Within GGA-PBEsol, cubic Cu$_{2}$TbTl (space group Fm$\bar{3}$m) is found to have a volume of 17.8 Å³ per atom.